First-principles data

| compound | symmetry | theory | electrons per atom (filled shells, Ba 5p) | band centre from the valence band top (filled shells, Ba 5p) [eV] | electrons per atom (filled shells, Lu 5d) | electrons per atom (filled shells, Lu 4f) | band centre from the valence band top (filled shells, Lu 4f) [eV] | electrons per atom (filled shells, Cu 3d) |
|---|---|---|---|---|---|---|---|---|
| BaLuCuTe2Se | Cmcm | r2SCAN+rVV10 | 6.0 | -13.54 | 2.0 | 14 | -5.30 | 9.8 |